orthorhombic InB3AsSb3 [#38] by MACE-MPA-0 (machine-learned potential) -> cell volume per atom 20.8 A^3/atom
hexagonal AgLaSb [#194] by HSE06 -> cell volume per atom 27.1 A^3/atom
Na2TeO4 [I4/mmm] by LMBJ -> electron band mass 0.84 m0
orthorhombic nickel subselenide [#63] by PBEsol+DMFT -> largest screened d-shell local moment in the paramagnetic phase 0.184 Bohr magnetons, largest instantaneous d-shell magnetic moment 1.027 Bohr magnetons, mass enhancement m*/m 1.629